MgFeCrO4 (Imma, orthorhombic) was studied in r2SCAN+U, where its formation enthalpy equals -2.36 eV atom⁻¹.
molybdenum(V) oxide (C2/c, monoclinic) was studied in r2SCAN+U, where its formation enthalpy equals -1.91 eV atom⁻¹.
La3Al (Fm-3m) was studied in DFT-PBE, where its formation enthalpy equals -0.03 eV atom⁻¹.
Te2O3F2 (P-1) was studied in r2SCAN+D4, where its formation enthalpy equals -1.55 eV atom⁻¹.
Within r2SCAN+D3, LuBi2Se4Cl (C2/m) is found to have a formation enthalpy of -1.08 eV atom⁻¹.
Within r2SCAN+rVV10, Cs2CuHg2O4 (P2_1/m, monoclinic) is found to have a formation enthalpy of -0.86 eV atom⁻¹.
LaRhH6 (F-43m) was studied in DFT (r2SCAN), where its formation enthalpy equals -0.51 eV atom⁻¹.
Within DFT-PBE, Mg2NbNi3Sb3 (P3m1, trigonal) is found to have a formation enthalpy of -0.38 eV atom⁻¹.
cesium tellurite (P321, trigonal) was studied in hybrid DFT (HSE06), where its formation enthalpy equals -1.46 eV atom⁻¹.
Ba2LuSbO6 (Fm-3m) was studied in r2SCANh, where its formation enthalpy equals -2.96 eV atom⁻¹.
Y2Be2O5 (C2/c, monoclinic) was studied in DFT (r2SCAN), where its formation enthalpy equals -3.40 eV atom⁻¹.
Within r2SCAN+rVV10, Na2MgSc2S5 (R3m) is found to have a formation enthalpy of -1.94 eV atom⁻¹.